DFT results

Within DFT-r2SCAN, hexagonal HfIrSn (P6̄2m, no. 189) is found to have a √⟨v_F²⟩ of 6.24 10⁵ m/s, an a-axis plasma energy ħω_p of 0.84 eV, a b-axis plasma energy ħω_p of 0.84 eV and an intraband plasma frequency for c-axis polarisation of 5.00 eV.

hexagonal PuAl₃ (P6₃/mmc, no. 194) was studied in DFT-r2SCAN, where its √⟨v_F²⟩ equals 1.33 10⁵ m/s, its a-axis plasma energy ħω_p equals 1.27 eV, its b-axis plasma energy ħω_p equals 1.27 eV and its intraband plasma frequency for c-axis polarisation equals 1.54 eV.

FeIr4 (I4/m) was studied in DFT-r2SCAN, where its √⟨v_F²⟩ equals 3.15 10⁵ m/s, its a-axis plasma energy ħω_p equals 3.59 eV, its b-axis plasma energy ħω_p equals 3.59 eV and its intraband plasma frequency for c-axis polarisation equals 3.85 eV.

Within DFT-r2SCAN, CrB-type ThIr is found to have a √⟨v_F²⟩ of 6.96 10⁵ m/s, an a-axis plasma energy ħω_p of 5.68 eV, a b-axis plasma energy ħω_p of 4.96 eV and an intraband plasma frequency for c-axis polarisation of 6.27 eV.

Within DFT-r2SCAN, hexagonal CaNi₂Al (P6₃/mmc, no. 194) is found to have a √⟨v_F²⟩ of 5.97 10⁵ m/s, an a-axis plasma energy ħω_p of 6.32 eV, a b-axis plasma energy ħω_p of 6.32 eV and an intraband plasma frequency for c-axis polarisation of 3.26 eV.

Within DFT-r2SCAN, triclinic Mn₄Al₁₁ (P1̄, no. 2) is found to have a √⟨v_F²⟩ of 3.28 10⁵ m/s.

monoclinic Co₃AlSi₅ (C2/c, no. 15) was studied in DFT-r2SCAN, where its √⟨v_F²⟩ equals 5.39 10⁵ m/s, its a-axis plasma energy ħω_p equals 4.99 eV, its b-axis plasma energy ħω_p equals 4.71 eV and its intraband plasma frequency for c-axis polarisation equals 4.98 eV.

tetragonal Mn₃Co₄Ga (I4/mmm, no. 139) was studied in DFT-r2SCAN, where its √⟨v_F²⟩ equals 2.50 10⁵ m/s, its a-axis plasma energy ħω_p equals 3.00 eV, its b-axis plasma energy ħω_p equals 3.00 eV and its intraband plasma frequency for c-axis polarisation equals 2.57 eV.

Within DFT-r2SCAN, tetragonal SrIr₂Al₉ (I4₁/amd, no. 141) is found to have a √⟨v_F²⟩ of 3.23 10⁵ m/s, an a-axis plasma energy ħω_p of 1.93 eV, a b-axis plasma energy ħω_p of 1.93 eV and an intraband plasma frequency for c-axis polarisation of 3.70 eV.

Within DFT-r2SCAN, tetragonal RhCuBe₂ (P4/mmm, no. 123) is found to have a √⟨v_F²⟩ of 7.80 10⁵ m/s, an a-axis plasma energy ħω_p of 7.21 eV, a b-axis plasma energy ħω_p of 7.21 eV and an intraband plasma frequency for c-axis polarisation of 5.52 eV.

Within DFT-r2SCAN, Cu3Al (Pmmn) is found to have a √⟨v_F²⟩ of 9.85 10⁵ m/s, an a-axis plasma energy ħω_p of 8.94 eV, a b-axis plasma energy ħω_p of 7.36 eV and an intraband plasma frequency for c-axis polarisation of 7.75 eV.

rhombohedral Lu₂Ir₃Si (R3̄m, no. 166) was studied in DFT-r2SCAN, where its √⟨v_F²⟩ equals 4.55 10⁵ m/s, its a-axis plasma energy ħω_p equals 3.56 eV, its b-axis plasma energy ħω_p equals 3.56 eV and its intraband plasma frequency for c-axis polarisation equals 5.45 eV.

Within DFT-r2SCAN, orthorhombic YCu₆Al₆ (Immm, no. 71) is found to have a √⟨v_F²⟩ of 8.22 10⁵ m/s.

Within DFT-r2SCAN, YCu (Pm-3m) is found to have a √⟨v_F²⟩ of 6.55 10⁵ m/s, an a-axis plasma energy ħω_p of 5.36 eV, a b-axis plasma energy ħω_p of 5.36 eV and an intraband plasma frequency for c-axis polarisation of 5.36 eV.

Within DFT-r2SCAN, tetragonal Mn₂Al (I4/mmm, no. 139) is found to have a √⟨v_F²⟩ of 3.30 10⁵ m/s, an a-axis plasma energy ħω_p of 2.82 eV, a b-axis plasma energy ħω_p of 2.82 eV and an intraband plasma frequency for c-axis polarisation of 5.84 eV.

hexagonal ScAl₃ (P6₃/mmc, no. 194) was studied in DFT-r2SCAN, where its √⟨v_F²⟩ equals 6.32 10⁵ m/s, its a-axis plasma energy ħω_p equals 5.03 eV, its b-axis plasma energy ħω_p equals 5.03 eV and its intraband plasma frequency for c-axis polarisation equals 5.07 eV.

Within DFT-r2SCAN, orthorhombic GdCu₅Al₇ (Imm2, no. 44) is found to have a √⟨v_F²⟩ of 6.39 10⁵ m/s, an a-axis plasma energy ħω_p of 4.72 eV, a b-axis plasma energy ħω_p of 3.92 eV and an intraband plasma frequency for c-axis polarisation of 3.54 eV.